Crystal & Space group & Method & C33 [GPa] & C44 [GPa] & Isotropic Poisson ratio (VRH) & Polycrystalline P-wave velocity [km s⁻¹] & vt (polycrystal) [km s⁻¹] & θD from elastic constants [K] \\
\hline
Ti6CN5 & P-3m1 & DFT-PBEsol & 531.5 & 229.0 & 0.219 & 10.21 & 6.124 & 956.2 \\